Calculated properties

An In atom (bonded to 6 O; 3.54 Å from the defect) at an O vacancy holding one H (charge +1; as H on metal; the missing O was bonded to 3 In and 1 Ga; nearest metals Ga at 1.9 Å, In at 2.2 Å, In at 2.4 Å, In at 2.6 Å and Zn at 3.3 Å) in reduced-density amorphous InGaZnO4 (ρ = 5.53 g cm⁻³) was studied in r2SCAN (remark: such values missed their lab check, which had only other elements; a learned potential made the glass; includes a lasting rearrangement of the glass; the sign means little, as η is near 1), where its quadrupole coupling C_Q of ¹¹⁵In equals -200 MHz and its field-gradient asymmetry η equals 0.93.
CH3C(CH2)NCHC adsorbate on Ni-terminated δ-Ni2Si(100) (lattice axes b < a < c) was studied in rev-vdW-DF2 (remark: the surface itself rearranges), where its shortest bond from adsorbate C to surface Si equals 1.90 Å, its shortest bond from adsorbate C to surface Ni equals 1.96 Å, its shortest bond from adsorbate N to surface Si equals 1.89 Å, its longest C-C bond length within the adsorbate equals 1.50 Å and its longest C-N bond length within the adsorbate equals 1.42 Å.